Computed values

r2SCAN predicts that NaHf3N4 (P63/mmc) has a crystallographic density Dx of 10.32 g/cc, an E_hull (compound itself excluded from the hull) of 33 meV per atom, an E_coh of 6.61 eV per atom and a density of states at the Fermi energy of 0.15 per eV per atom. r2SCAN gives Zr3TlO (Pm-3m) a crystallographic density Dx of 8.93 g/cc, an E_coh of 5.52 eV per atom and a density of states at the Fermi energy of 0.884 per eV per atom. r2SCAN predicts that BiInS2 (R-3m) has a crystallographic density Dx of 6.13 g/cc, an E_hull (compound itself excluded from the hull) of 169 meV per atom, an E_coh of 3.05 eV per atom and a density of states at the Fermi energy of 0.00 per eV per atom. r2SCAN+rVV10 gives CuZnAuSiTe4 (I-4) a crystallographic density Dx of 6.53 g/cc, an E_hull (compound itself excluded from the hull) of 57 meV per atom and an E_coh of 3.21 eV per atom.